We ran PBE on Mg4Zn2O5Cl in P3m1 (far pair) (remark: doubtful: the cells may differ in a second way, such as a distortion that only some of them made, so their differences needn't come from the stated change) and found that its interaction energy of the pair (negative for attraction) is 0.675 eV.
When a (11-20)-oriented surface of TlNaF2 in R-3m, rhombohedral (3.5 Å film) is calculated with PBEsol, the surface energy is 0.17 J/m2.
When Ge_As in CuAu-type In0.5Ga0.5As (12.5% Ge) is calculated with PBE, the lattice constant a is 4.207 Å, the lattice constant c is 6.030 Å, the mean distance from the doped site to its 4 nearest neighbours is 2.559 Å and the change in volume per atom is 0.165 %.
We ran LDA on Bi substituting for Se in a sheet of Al2TeSe (1 in 12) and found that its net spin moment of the cell is 1 μB and its largest spin moment on one atom is 0.263 μB.
When S_I in AgO4I in I-42m, tetragonal (1 in 4) is calculated with r²SCAN+rVV10 (remark: doubtful: it includes the strain energy of another functional's geometry), the substitution energy is -4.56 eV.
We ran PBEsol on Nb4C3Si in P63/mmc and found that its density of states within about 0.4 eV of the Fermi level is 0.409 states/eV per atom.
When N_O in lithium iodate in P63, hexagonal (16.7% N) is calculated with LAK, the net spin moment of the cell is 1 μB and the largest spin moment on one atom is 0.608 μB.
We ran PBEsol on Co_Sb× in titanium cobalt antimonide in R3m, rhombohedral (under -2% of biaxial strain in the (111) plane (on the ordered crystal's own axes), 24-atom cell) (remark: doubtful: the moment doesn't fit the electron count, so bands are partly filled on this k-mesh) and found that its calculated gap between filled and empty levels is 0.000 eV.
When an ultrathin sheet of Al2Cl5F is calculated with PET-OMat-S (machine-learned potential) (remark: doubtful: the cell and its end members may not have kept one structure), the energy of mixing from AlCl3 and AlF3 as such sheets is 16.21 meV/atom.
We ran PBEsol on a (11-20)-oriented surface of WC-type tantalum mononitride (5.9 Å film) and found that its mean distance to the nearest neighbour is 2.102 Å, its distance between the film's outermost nuclei is 4.178 Å and its shortest distance between two atoms is 2.046 Å.
We ran LDA on Si_Ge× in ordered Si0.5Ge0.5O2 in Cmmm, orthorhombic (under -2.25% of biaxial strain in the (001) plane ({001} on the underlying tetragonal axes), 24-atom cell, from the pure elements) and found that its formation energy is -3.68 eV.
When Bi_Nb in BaNbS3 in P63/mmc, hexagonal (1 in 6) is calculated with r2SCAN, the substitution energy is 3.09 eV.
We ran PBE on K_Ba in cubic barium tin oxide in Pm-3m, cubic (1 in 8) and found that its lattice constant a is 4.180 Å, its mean distance from the doped site to its 12 nearest neighbours is 3.012 Å and its change in volume per atom is -0.144 %.
When a (11-20)-oriented surface of ordered Hg0.5Zn0.5S0.5Se0.5 in P3m1, trigonal (10.1 Å film) is calculated with RPBE, the electron affinity is 4.16 eV.
When Ti_Cu× in γ-TiCu in P4/nmm, tetragonal (32-atom cell) is calculated with PBE (remark: doubtful: the result may have an error that comes from the set-up or the analysis), the mean outward shift of the defect site's first shell of neighbours is 0.051 Å.
When v_Si× in CoNiSi4 in P4/mmm, tetragonal (24-atom cell, from the pure elements) is calculated with PET-OMat-S (machine-learned potential), the formation energy is 1.90 eV.
When a (10-10)-oriented surface of indium(III) phosphide in P63/mmc, hexagonal (6.7 Å film) is calculated with LDA, the work function is 5.45 eV. In the lab, InP (zincblende, F-43m) shows a work function of 4.65 eV.
We ran PBE on CuHfZr in C2/m, monoclinic and found that its density of states within about 0.4 eV of the Fermi level is 0.981 states/eV per atom.
We ran PBE on a (010)-oriented surface of ordered In0.5Ga0.25Al0.25Sb in Cm, monoclinic (4.5 Å film) and found that its surface energy is 0.33 J/m2.
When a (100)-oriented surface of TiWO5 in Pmn21, orthorhombic (3.8 Å film) is calculated with vdW-DF-C09 (remark: doubtful: it includes the strain energy of another functional's geometry), the surface energy is 0.72 J/m2.
When v_Ru× (site 1 of 2) in NbRu3O8 in Cmmm, orthorhombic (24-atom cell, from the pure elements) is calculated with PBE, the formation energy is 2.49 eV.
We ran AM05 on v_Ni× in Ru2CoNiAl4 in R-3m, rhombohedral (32-atom cell, from the pure elements) (remark: doubtful: it includes the strain energy of another functional's geometry) and found that its formation energy is 2.42 eV.
We ran SevenNet-l3i5 (machine-learned potential) on an ultrathin sheet of NbMoS4 in C2/m, monoclinic (1 layer) (remark: doubtful: it includes the strain energy of another functional's geometry) and found that its formation energy is -0.95 eV/atom.
When Sn_Al (site 3 of 4) in ordered AlSe0.75S0.25 in P3m1, trigonal (1 in 16) is calculated with SCAN (remark: doubtful: it includes the strain energy of another functional's geometry), the substitution energy is 1.99 eV.
We ran optB86b-vdW+U on a (100)-oriented surface of NbTiO4 in I-4m2, tetragonal (7.9 Å film) and found that its work function is 3.90 eV.
We ran PBE on a (010)-oriented surface of ScTiN2 in Pmmn, orthorhombic (6.6 Å film) and found that its density of states within about 0.2 eV of the Fermi level is 0.323 states/eV per atom.
We ran PBEsol on Bi_Zr in rock-salt zirconium monocarbide (1 in 16) and found that its substitution energy is 7.47 eV.
When YScInN3 in P3m1 is calculated with PET-OMAD-S (machine-learned potential), the shear modulus (Hill average) is 98.06 GPa, the Young's modulus (Hill average) is 248.2 GPa, the elastic constant C11 is 335.3 GPa, the elastic constant C12 is 109.4 GPa, the elastic constant C13 is 93.33 GPa and the elastic constant C33 is 324.9 GPa.
When a neutral Pb-on-Sn antisite in PbSnSeTe in R3m (28-atom cell) is calculated with PBEsol, the mean outward shift of the defect site's first shell of neighbours is 0.056 Å and the largest shift of a host atom is 0.073 Å.
When Al_i× in In2AlAs3 in I-4m2, tetragonal (30-atom cell, from the pure elements) is calculated with optB88-vdW (remark: doubtful: it includes the strain energy of another functional's geometry), the formation energy is 3.26 eV.
When P substituting for Se in Pb3SnSeTe3 in P4/mmm (1 in 4) is calculated with PBE, the substitution energy is 1.67 eV.
We ran PBEsol on a (11-20)-oriented surface of Si2CGe in R3m, rhombohedral (5.0 Å film) (remark: doubtful: the cells may differ in a second way, such as a distortion that only some of them made, so their differences needn't come from the stated change) and found that its mean distance to the nearest neighbour is 1.991 Å.